Simulation summary

crystal	symmetry	system	functional	remark	result
SiO₂ in a low-density amorphous state	-	one He atom, deepest energy well in a single cell, centered 3.09 Å from the closest atom of the undisturbed matrix, with a closest contact of 3.10 Å between He and O	PBE0-D3(BJ) on r²SCAN+rVV10 geometries	not checked against measurements; the glass is a bond-switching model	E(host + dissolved gas) − E(host) − E(free gas) -0.06 eV
CoSi₂	Fm3̄m	silver interstitial	PBEsol on r²SCAN geometries	not checked against measurements; it pushes an atom of Co off its site	E_sol(Ag) vs. bulk Ag 2.07 eV